- WRh₂Al [P4/mmm, No. 123], +2% biaxial strain parallel to (100), zero out-of-plane strain: HSE06 electronic density of states near the Fermi level (within about 0.2 eV) 0.212 states/eV per atom, average vF 8.408 10⁵ m/s, energy relative to the unstrained structure 21.36 meV per atom, half-trace of the in-plane stress tensor (compression negative) 11.96 GPa
- PdS2 [Pnnm], +2.4% biaxial strain in the (100) plane: r2SCAN electronic density of states near the Fermi level (within about 0.2 eV) 0.546 states/eV per atom, energy relative to the unstrained structure 8.062 meV per atom, half-trace of the in-plane stress tensor (compression negative) 2.917 GPa
- Cu₂AuGaSe₄ [I4̄2m, No. 121]: r2SCAN (remark: doubtful: the average over energy may be far from the value at the Fermi level itself, and can even change the other way) electronic density of states near the Fermi level (within about 0.2 eV) 0.619 states/eV per atom
- MoRu₃ [Pmm2, No. 25], uniaxially strained by +2% along [010]: HSE06 electronic density of states near the Fermi level (within about 0.2 eV) 0.646 states/eV per atom, average vF 6.440 10⁵ m/s